Within rev-vdW-DF2, single Y atom on freestanding 1H-NbS$_{2}$ monolayer with one S vacancy in the top S layer (adsorbed state for incidence from below) is found to have a QTAIM charge of Y of 1.74 e, a Hirshfeld-partitioned spin magnetization on Y of 0.00 μ_B, a total magnetic moment of 0 μ_B, a shortest Y–S distance d$_{min}$ of 2.46 angstrom and a shortest Y–Nb distance d$_{min}$ of 3.45 angstrom.

single-atom Y on a suspended graphene sheet with a 4N-substituted divacancy rim (at its adsorption site) was studied in r2SCAN+rVV10, where its QTAIM charge of Y equals 2.05 e, its Hirshfeld-partitioned spin magnetization on Y equals 0.00 μ_B, its total magnetic moment equals 0 μ_B, its shortest Y–N distance d$_{min}$ equals 2.19 angstrom and its shortest Y–C distance d$_{min}$ equals 2.83 angstrom.

Within r2SCAN+rVV10, lone yttrium adatom on suspended monolayer 1H-MoS$_{2}$ with a molybdenum monovacancy (at its adsorption site) is found to have a QTAIM charge of Y of 1.88 e, a Hirshfeld-partitioned spin magnetization on Y of 0.04 μ_B, a total magnetic moment of 3 μ_B and a shortest Y–S distance d$_{min}$ of 2.46 angstrom.

one Y atom on substrate-free monolayer 1H-WS$_{2}$ with a W-centred vacancy complex that includes all six S neighbours, three from each face (at its adsorption site) was studied in r2SCAN+rVV10, where its QTAIM charge of Y equals 1.69 e, its Hirshfeld-partitioned spin magnetization on Y equals 0.02 μ_B, its total magnetic moment equals 1 μ_B and its shortest Y–W distance d$_{min}$ equals 3.23 angstrom.

Within r2SCAN on r2SCAN+rVV10 geometries, a surface Y atom (bonded to 5 O, and to C of the adsorbate; 1.3 Å below the adsorbate-free surface's top heavy atom) beside the adsorbed product of the step OH* + aniline → NHPh* + H2O on Y$_{2}$O$_{3}$(111) (bixbyite, hydroxylated, bridging OH: 3.1 nm⁻²) (coverage = 0.52/nm2) (remark: the product may have lower forms) is found to have an initial-state Bader charge of Y (no core hole) of 2.19 e and a q$_{Bader}$(Y) with the core hole (hole charge included) of 2.50 e.

Within r2SCAN meta-GGA, the H$_{\mathrm{i}}$-Y$_{\mathrm{Hf}}$ complex in m-hafnia (charge 0, atom: Y with 7 O at 2.15 to 2.35 Å and 1 H at 2.71 Å, part of the defect) is found to have a ground-state partial charge on yttrium from Bader analysis of 2.23 e.

yttrium interstitial in hydrogenated silicon nitride glass (SiN:H), 20 at.% hydrogen (charge 0 e, most stable site in each amorphous cell, cell-averaged) was studied in r2SCAN meta-GGA (remark: the glass is a bond-switching model; the guest binds to a flaw of the glass in some cells), where its QTAIM charge of Y equals 1.99 e and its total magnetic moment equals 1 μ_B.

Within r2SCAN meta-GGA, the Y$_{\mathrm{Ge}}$ defect in diamond-cubic germanium (at the measured lattice, charge +1, atom: Y with 10 Ge at 2.69 to 3.65 Å, part of the defect) is found to have a ground-state partial charge on yttrium from Bader analysis of 1.60 e.

Y on Ga's site at the intrinsic stacking fault on (111) in GaSb (space group F-43m) (charge 0) was studied in r2SCAN meta-GGA, where its net atomic charge of Y from Bader analysis, site nearest the fault plane equals 1.71 e, its d$_{min}$(Y–X) at the site nearest the fault plane, X = any neighboring atom equals 2.933 angstrom, its Q$_{Bader}$(Y), far from the fault equals 1.71 e, its shortest bond length of Y in the bulk-like region away from the fault equals 2.929 angstrom and its relaxation volume far from the fault equals 26.2 Å^3.

one Y atom on a free-standing octahedral (1T) HfSe$_{2}$ monolayer missing one Se atom from its upper face (adsorbed state for incidence from below) was studied in r2SCAN+rVV10, where its QTAIM charge of Y equals 1.66 e, its shortest Y–Se distance d$_{min}$ equals 2.62 angstrom and its shortest Y–Hf distance d$_{min}$ equals 3.46 angstrom.

Within r2SCAN+rVV10, one Y atom on free-standing monolayer 1H-MoSe2 with one Mo vacancy (where it lands) is found to have a QTAIM charge of Y of 1.76 e, a Hirshfeld-partitioned spin magnetization on Y of 0.05 μ_B, a total magnetic moment of 3 μ_B and a shortest Y–Se distance d$_{min}$ of 2.58 angstrom.

Within r2SCAN meta-GGA, an added Y atom in organosilicate glass (SiCOH), methyl-to-silicon ratio 2:3 (charge +2 e, most stable site in each amorphous cell, cell-averaged) (remark: the glass is a bond-switching model) is found to have a QTAIM charge of Y of 1.74 e and a total magnetic moment of 1 μ_B.

Within r2SCAN on r2SCAN+rVV10 geometries, a Y atom (bonded to 15 C) of gaseous tris(methylcyclopentadienyl)yttrium (Y(MeCp)3) (isolated molecule) is found to have an initial-state Bader charge of Y (no core hole) of 1.93 e and a q$_{Bader}$(Y) with the core hole (hole charge included) of 1.97 e.